DFT results

When CsHgI3 (C2/m, monoclinic) is calculated with G₀W₀@r2SCAN (with r2SCAN's spin-orbit coupling added), the calculated least direct gap by G0W0 with spin-orbit coupling is 3.37 eV and the calculated excess of the least direct gap over the band gap by G0W0 with spin-orbit coupling is 0.00 eV.
When SrZrO3 (Pnma, orthorhombic) is calculated with G₀W₀@r2SCAN (with r2SCAN's spin-orbit coupling added), the calculated least direct gap by G0W0 with spin-orbit coupling is 5.92 eV and the calculated excess of the least direct gap over the band gap by G0W0 with spin-orbit coupling is 0.03 eV.
When MgGa2SnAs4 (I-42m, tetragonal) is calculated with G₀W₀@r2SCAN (with r2SCAN's spin-orbit coupling added), the calculated least direct gap by G0W0 with spin-orbit coupling is 1.20 eV and the calculated excess of the least direct gap over the band gap by G0W0 with spin-orbit coupling is 0.00 eV.
When orthorhombic InS (Pnnm) is calculated with G₀W₀@r2SCAN (with r2SCAN's spin-orbit coupling added), the calculated least direct gap by G0W0 with spin-orbit coupling is 2.52 eV and the calculated excess of the least direct gap over the band gap by G0W0 with spin-orbit coupling is 0.55 eV.
We ran G₀W₀@r2SCAN (with r2SCAN's spin-orbit coupling added) on Bi(TeO3)I (P21/c, monoclinic) and found that its calculated least direct gap by G0W0 with spin-orbit coupling is 3.56 eV and its calculated excess of the least direct gap over the band gap by G0W0 with spin-orbit coupling is 0.04 eV.
We ran G₀W₀@r2SCAN (with r2SCAN's spin-orbit coupling added) on Ba3Ir(CN)3 (P63/m, hexagonal) and found that its calculated least direct gap by G0W0 with spin-orbit coupling is 2.08 eV and its calculated excess of the least direct gap over the band gap by G0W0 with spin-orbit coupling is 0.58 eV.
We ran G₀W₀@r2SCAN on BeSiP2 (I-42d) and found that its calculated least direct gap by G0W0 with spin-orbit coupling is 2.10 eV and its calculated excess of the least direct gap over the band gap by G0W0 with spin-orbit coupling is 0.00 eV.
When wurtzite AlAs (P63mc, hexagonal) is calculated with G₀W₀@r2SCAN (with r2SCAN's spin-orbit coupling added), the calculated least direct gap by G0W0 with spin-orbit coupling is 2.92 eV and the calculated excess of the least direct gap over the band gap by G0W0 with spin-orbit coupling is 0.24 eV.